With binary-encounter-Bethe (BEB) theory on G0W0 levels//ωB97X-D3(BJ), we obtain for gaseous Si(OtBu)2 (name: bis(tert-butoxo)silicon) (remark: not checked against measurements) an electron-impact total ionization cross section (TICS) at 10 eV of 0.246 Å², an electron-impact total ionization cross section (TICS) at 12 eV of 0.955 Å², an electron-impact total ionization cross section (TICS) at 15 eV of 3.61 Å², an electron-impact total ionization cross section (TICS) at 20 eV of 10.2 Å², an electron-impact total ionization cross section (TICS) at 30 eV of 20.0 Å² and an electron-impact total ionization cross section (TICS) at 50 eV of 28.0 Å².
With binary-encounter-Bethe (BEB) theory on G0W0 levels//ωB97X-D3(BJ), we obtain for gaseous RhMeCl2 (name: dichloro(methyl)rhodium) (remark: not checked against measurements; a ground state's spin is unsure) an electron-impact total ionization cross section (TICS) at 10 eV of 0.0103 Å², an electron-impact total ionization cross section (TICS) at 12 eV of 0.469 Å², an electron-impact total ionization cross section (TICS) at 15 eV of 2.55 Å², an electron-impact total ionization cross section (TICS) at 20 eV of 6.26 Å², an electron-impact total ionization cross section (TICS) at 30 eV of 11.2 Å² and an electron-impact total ionization cross section (TICS) at 50 eV of 15.0 Å².
With binary-encounter-Bethe (BEB) theory on G0W0 levels//ωB97X-D3(BJ), we obtain for gaseous CuH(dmap) (name: (1-dimethylamino-2-propoxo)hydridocopper) (remark: not checked against measurements) an electron-impact total ionization cross section (TICS) at 10 eV of 0.251 Å², an electron-impact total ionization cross section (TICS) at 12 eV of 0.927 Å², an electron-impact total ionization cross section (TICS) at 15 eV of 2.62 Å², an electron-impact total ionization cross section (TICS) at 20 eV of 6.57 Å², an electron-impact total ionization cross section (TICS) at 30 eV of 12.9 Å² and an electron-impact total ionization cross section (TICS) at 50 eV of 18.9 Å².
With binary-encounter-Bethe (BEB) theory on G0W0 levels//ωB97X-D3(BJ), we obtain for gaseous TiBr3 (name: titanium tribromide) (remark: not checked against measurements) an electron-impact total ionization cross section (TICS) at 10 eV of 0.0163 Å², an electron-impact total ionization cross section (TICS) at 12 eV of 0.531 Å², an electron-impact total ionization cross section (TICS) at 15 eV of 3.53 Å², an electron-impact total ionization cross section (TICS) at 20 eV of 7.71 Å², an electron-impact total ionization cross section (TICS) at 30 eV of 12.6 Å² and an electron-impact total ionization cross section (TICS) at 50 eV of 15.7 Å².
With binary-encounter-Bethe (BEB) theory on G0W0 levels//ωB97X-D3(BJ), we obtain for gaseous Mo(CO)6 (name: hexacarbonylmolybdenum) (remark: not checked against measurements) an electron-impact total ionization cross section (TICS) at 10 eV of 0.797 Å², an electron-impact total ionization cross section (TICS) at 12 eV of 1.74 Å², an electron-impact total ionization cross section (TICS) at 15 eV of 3.05 Å², an electron-impact total ionization cross section (TICS) at 20 eV of 7.16 Å², an electron-impact total ionization cross section (TICS) at 30 eV of 14.5 Å² and an electron-impact total ionization cross section (TICS) at 50 eV of 21.1 Å².
With binary-encounter-Bethe (BEB) theory on G0W0 levels//ωB97X-D3(BJ), we obtain for gaseous SiH2(OH) (name: dihydrido(hydroxo)silicon) (remark: not checked against measurements) an electron-impact total ionization cross section (TICS) at 10 eV of 0.189 Å², an electron-impact total ionization cross section (TICS) at 12 eV of 0.432 Å², an electron-impact total ionization cross section (TICS) at 15 eV of 1.08 Å², an electron-impact total ionization cross section (TICS) at 20 eV of 2.43 Å², an electron-impact total ionization cross section (TICS) at 30 eV of 4.36 Å² and an electron-impact total ionization cross section (TICS) at 50 eV of 5.82 Å².
Calculations on gaseous SnH2I2 (name: dihydridodiiodotin) with binary-encounter-Bethe (BEB) theory on G0W0 levels//ωB97X-D3(BJ) (remark: not checked against measurements) yield an electron-impact total ionization cross section (TICS) at 10 eV of 0.0411 Å², an electron-impact total ionization cross section (TICS) at 12 eV of 1.68 Å², an electron-impact total ionization cross section (TICS) at 15 eV of 4.92 Å², an electron-impact total ionization cross section (TICS) at 20 eV of 9.12 Å², an electron-impact total ionization cross section (TICS) at 30 eV of 13.8 Å² and an electron-impact total ionization cross section (TICS) at 50 eV of 16.1 Å².
Calculations on gaseous Mo(OH)3 (name: trihydroxomolybdenum) with binary-encounter-Bethe (BEB) theory on G0W0 levels//ωB97X-D3(BJ) (remark: not checked against measurements) yield an electron-impact total ionization cross section (TICS) at 10 eV of 0.288 Å², an electron-impact total ionization cross section (TICS) at 12 eV of 0.745 Å², an electron-impact total ionization cross section (TICS) at 15 eV of 2.13 Å², an electron-impact total ionization cross section (TICS) at 20 eV of 4.57 Å², an electron-impact total ionization cross section (TICS) at 30 eV of 7.91 Å² and an electron-impact total ionization cross section (TICS) at 50 eV of 10.9 Å².
With binary-encounter-Bethe (BEB) theory on G0W0 levels//ωB97X-D3(BJ), we obtain for gaseous FeCl (name: iron monochloride) (remark: not checked against measurements; a ground state's spin is unsure) an electron-impact total ionization cross section (TICS) at 10 eV of 0.300 Å², an electron-impact total ionization cross section (TICS) at 12 eV of 0.739 Å², an electron-impact total ionization cross section (TICS) at 15 eV of 1.92 Å², an electron-impact total ionization cross section (TICS) at 20 eV of 3.66 Å², an electron-impact total ionization cross section (TICS) at 30 eV of 5.75 Å² and an electron-impact total ionization cross section (TICS) at 50 eV of 7.26 Å².
Calculations on gaseous AlH2(iBu) (name: dihydrido(isobutyl)aluminium) with binary-encounter-Bethe (BEB) theory on G0W0 levels//ωB97X-D3(BJ) (remark: not checked against measurements) yield an electron-impact total ionization cross section (TICS) at 10 eV of 0.00196 Å², an electron-impact total ionization cross section (TICS) at 12 eV of 0.469 Å², an electron-impact total ionization cross section (TICS) at 15 eV of 2.35 Å², an electron-impact total ionization cross section (TICS) at 20 eV of 6.34 Å², an electron-impact total ionization cross section (TICS) at 30 eV of 11.7 Å² and an electron-impact total ionization cross section (TICS) at 50 eV of 15.5 Å².
Calculations on gaseous Fe(CO)(NO) (name: carbonyl(nitrosyl)iron) with binary-encounter-Bethe (BEB) theory on Hartree-Fock orbitals with an ωB97M-V threshold (remark: not checked against measurements; its ionization threshold is unsure; spin-contaminated) yield an electron-impact total ionization cross section (TICS) at 10 eV of 0.303 Å², an electron-impact total ionization cross section (TICS) at 12 eV of 0.636 Å² and an electron-impact total ionization cross section (TICS) at 15 eV of 1.21 Å².
Calculations on gaseous TePhCl (name: chloro(phenyl)tellurium) with binary-encounter-Bethe (BEB) theory on G0W0 levels//ωB97X-D3(BJ) (remark: not checked against measurements) yield an electron-impact total ionization cross section (TICS) at 10 eV of 0.701 Å², an electron-impact total ionization cross section (TICS) at 12 eV of 2.11 Å², an electron-impact total ionization cross section (TICS) at 15 eV of 5.21 Å², an electron-impact total ionization cross section (TICS) at 20 eV of 10.3 Å², an electron-impact total ionization cross section (TICS) at 30 eV of 17.2 Å² and an electron-impact total ionization cross section (TICS) at 50 eV of 22.2 Å².
With binary-encounter-Bethe (BEB) theory on Hartree-Fock orbitals with an ωB97M-V threshold, we obtain for gaseous Ru(O)H (name: hydridooxoruthenium) (remark: not checked against measurements) an electron-impact total ionization cross section (TICS) at 10 eV of 0.158 Å², an electron-impact total ionization cross section (TICS) at 12 eV of 0.558 Å², an electron-impact total ionization cross section (TICS) at 15 eV of 1.38 Å², an electron-impact total ionization cross section (TICS) at 20 eV of 2.92 Å² and an electron-impact total ionization cross section (TICS) at 30 eV of 4.97 Å².
Calculations on gaseous GeH3(tBu) (name: (tert-butyl)germane) with binary-encounter-Bethe (BEB) theory on G0W0 levels//ωB97X-D3(BJ) (remark: not checked against measurements) yield an electron-impact total ionization cross section (TICS) at 10 eV of 0.000821 Å², an electron-impact total ionization cross section (TICS) at 12 eV of 0.336 Å², an electron-impact total ionization cross section (TICS) at 15 eV of 2.19 Å², an electron-impact total ionization cross section (TICS) at 20 eV of 6.20 Å², an electron-impact total ionization cross section (TICS) at 30 eV of 11.8 Å² and an electron-impact total ionization cross section (TICS) at 50 eV of 15.9 Å².
With binary-encounter-Bethe (BEB) theory on G0W0 levels//ωB97X-D3(BJ), we obtain for gaseous P(SiH3)3 (name: tris(silyl)phosphine) (remark: not checked against measurements) an electron-impact total ionization cross section (TICS) at 10 eV of 0.0683 Å², an electron-impact total ionization cross section (TICS) at 12 eV of 0.870 Å², an electron-impact total ionization cross section (TICS) at 15 eV of 3.64 Å², an electron-impact total ionization cross section (TICS) at 20 eV of 8.45 Å², an electron-impact total ionization cross section (TICS) at 30 eV of 14.5 Å² and an electron-impact total ionization cross section (TICS) at 50 eV of 17.9 Å².
Calculations on gaseous BEtCl (name: chloro(ethyl)boron) with binary-encounter-Bethe (BEB) theory on G0W0 levels//ωB97X-D3(BJ) (remark: not checked against measurements) yield an electron-impact total ionization cross section (TICS) at 10 eV of 0.221 Å², an electron-impact total ionization cross section (TICS) at 12 eV of 0.447 Å², an electron-impact total ionization cross section (TICS) at 15 eV of 1.56 Å², an electron-impact total ionization cross section (TICS) at 20 eV of 4.24 Å², an electron-impact total ionization cross section (TICS) at 30 eV of 8.00 Å² and an electron-impact total ionization cross section (TICS) at 50 eV of 10.9 Å².
With binary-encounter-Bethe (BEB) theory on G0W0 levels//ωB97X-D3(BJ), we obtain for gaseous Ni(CO)3 (name: tricarbonylnickel) (remark: not checked against measurements) an electron-impact total ionization cross section (TICS) at 10 eV of 0.354 Å², an electron-impact total ionization cross section (TICS) at 12 eV of 0.849 Å², an electron-impact total ionization cross section (TICS) at 15 eV of 1.51 Å², an electron-impact total ionization cross section (TICS) at 20 eV of 3.49 Å², an electron-impact total ionization cross section (TICS) at 30 eV of 7.27 Å² and an electron-impact total ionization cross section (TICS) at 50 eV of 11.1 Å².
Calculations on gaseous SnF(hmds) (name: (bis(trimethylsilyl)amido)fluorotin) with binary-encounter-Bethe (BEB) theory on G0W0 levels//ωB97X-D3(BJ) (remark: not checked against measurements) yield an electron-impact total ionization cross section (TICS) at 10 eV of 0.207 Å², an electron-impact total ionization cross section (TICS) at 12 eV of 1.29 Å², an electron-impact total ionization cross section (TICS) at 15 eV of 4.71 Å², an electron-impact total ionization cross section (TICS) at 20 eV of 12.6 Å², an electron-impact total ionization cross section (TICS) at 30 eV of 23.4 Å² and an electron-impact total ionization cross section (TICS) at 50 eV of 31.7 Å².
Calculations on gaseous Co(CO)3(NO) (name: tricarbonyl(nitrosyl)cobalt) with binary-encounter-Bethe (BEB) theory on G0W0 levels//ωB97X-D3(BJ) (remark: not checked against measurements; spin-contaminated) yield an electron-impact total ionization cross section (TICS) at 10 eV of 0.274 Å², an electron-impact total ionization cross section (TICS) at 12 eV of 0.829 Å², an electron-impact total ionization cross section (TICS) at 15 eV of 1.60 Å², an electron-impact total ionization cross section (TICS) at 20 eV of 3.92 Å², an electron-impact total ionization cross section (TICS) at 30 eV of 8.59 Å² and an electron-impact total ionization cross section (TICS) at 50 eV of 13.3 Å².
Calculations on gaseous TeCl(NMe2) (name: chloro(dimethylamido)tellurium) with binary-encounter-Bethe (BEB) theory on G0W0 levels//ωB97X-D3(BJ) (remark: not checked against measurements) yield an electron-impact total ionization cross section (TICS) at 10 eV of 0.619 Å², an electron-impact total ionization cross section (TICS) at 12 eV of 1.59 Å², an electron-impact total ionization cross section (TICS) at 15 eV of 3.83 Å², an electron-impact total ionization cross section (TICS) at 20 eV of 7.79 Å², an electron-impact total ionization cross section (TICS) at 30 eV of 13.1 Å² and an electron-impact total ionization cross section (TICS) at 50 eV of 16.9 Å².
With binary-encounter-Bethe (BEB) theory on Hartree-Fock orbitals with an ωB97M-V threshold, we obtain for gaseous Sn(vinyl)4 (name: tetravinyltin) (remark: not checked against measurements) an electron-impact total ionization cross section (TICS) at 10 eV of 0.294 Å² and an electron-impact total ionization cross section (TICS) at 12 eV of 1.85 Å².
Calculations on gaseous AlCl(NMe2)2 (name: chlorobis(dimethylamido)aluminium) with binary-encounter-Bethe (BEB) theory on G0W0 levels//ωB97X-D3(BJ) (remark: not checked against measurements) yield an electron-impact total ionization cross section (TICS) at 10 eV of 0.385 Å², an electron-impact total ionization cross section (TICS) at 12 eV of 1.08 Å², an electron-impact total ionization cross section (TICS) at 15 eV of 3.43 Å², an electron-impact total ionization cross section (TICS) at 20 eV of 8.71 Å², an electron-impact total ionization cross section (TICS) at 30 eV of 16.2 Å² and an electron-impact total ionization cross section (TICS) at 50 eV of 22.2 Å².
Calculations on gaseous Mg(OH)(OEt) (name: ethoxo(hydroxo)magnesium) with binary-encounter-Bethe (BEB) theory on G0W0 levels//ωB97X-D3(BJ) (remark: not checked against measurements) yield an electron-impact total ionization cross section (TICS) at 10 eV of 0.0354 Å², an electron-impact total ionization cross section (TICS) at 12 eV of 0.581 Å², an electron-impact total ionization cross section (TICS) at 15 eV of 1.91 Å², an electron-impact total ionization cross section (TICS) at 20 eV of 4.65 Å², an electron-impact total ionization cross section (TICS) at 30 eV of 8.55 Å² and an electron-impact total ionization cross section (TICS) at 50 eV of 11.9 Å².
With binary-encounter-Bethe (BEB) theory on G0W0 levels//ωB97X-D3(BJ), we obtain for gaseous GeClI2 (name: chlorodiiodogermyl radical) (remark: not checked against measurements) an electron-impact total ionization cross section (TICS) at 10 eV of 0.151 Å², an electron-impact total ionization cross section (TICS) at 12 eV of 1.71 Å², an electron-impact total ionization cross section (TICS) at 15 eV of 5.07 Å², an electron-impact total ionization cross section (TICS) at 20 eV of 9.70 Å², an electron-impact total ionization cross section (TICS) at 30 eV of 15.0 Å² and an electron-impact total ionization cross section (TICS) at 50 eV of 18.0 Å².